Simulation summary

Task: estimate the r²SCAN-L result for LuSe₄V (space group I4₁/a, no. 88).
Answer: ΔEf -1.0 eV/atom

Task: estimate the DFT (LDA) result for Cu₃Se₂ (space group R32, no. 155).
Answer: computed band gap 0.0 eV